Calculated properties

RuY2I2 (P2_1/m) (spin polarisation off) was studied in r²SCAN+rVV10, where its density equals 5.89 g/cm³, its cohesive energy equals 4.58 eV/atom and its states at Fermi level equals 0.111 per eV per atom. ZnAs2O3Cl2 (P2_12_12_1) was studied in r²SCAN+D4, where its net magnetic moment equals 0.0 μB per atom. Zr2Se3S (R-3m) (gap: G0W0, wavelength: 1550, thickness: 500) was studied in an independent-particle absorption spectrum (r²SCAN, shifted to G0W0's gap) (remark: on G0W0's gap), where its absorption coefficient at 1550 nm equals 0.00 per μm, its limiting solar efficiency of a film 500 nm thick equals 28.7 %, its refractive index at 1550 nm equals 3.15 and its birefringence at 1550 nm equals 0.132. Within HSE06, CuZnGeSi2As5 (P1) is found to have a computed least direct gap of 1.16 eV, a density of 4.89 g/cm³ and an energy above competing phases of 9 meV/atom. Pb3Zr5Se (P6_3/mcm) was studied in a learned potential, harmonic, on a structure that the potential relaxed and DFT didn't, where its lowest optical phonon at Γ (negative if imaginary) by a learned potential equals 55 cm⁻¹, its highest phonon at Γ without the LO shift by a learned potential equals 282 cm⁻¹, its lowest phonon among the waves that double the cell (negative if imaginary) by a learned potential equals 48 cm⁻¹, its most imaginary phonon (negative, or 0 if there is none) by a learned potential equals 0 cm⁻¹, its top of the phonon spectrum by a learned potential equals 282 cm⁻¹ and its mean phonon frequency by a learned potential equals 139 cm⁻¹. Ir2TcW (Pmm2) (compare: structure) was studied in RPBE, where its volume in RPBE equals 14.91 Å³ per atom and its formation energy in RPBE equals -0.329 eV per atom. SbAsO4 (P2_1/m) was studied in HSE06+D3, where its net magnetic moment equals 0.0 μB per atom. Within scattering in proportion to the density of states in r²SCAN with spin-orbit coupling, Tl2SeCl6 (Fm-3m) (temperature: 600, doping: 21) is found to have a Seebeck coefficient with 10²¹ electrons per cm³ at 600 K, with scattering in proportion to the density of states of -30 μV/K and a Seebeck coefficient with 10²¹ holes per cm³ at 600 K, with scattering in proportion to the density of states of 260 μV/K.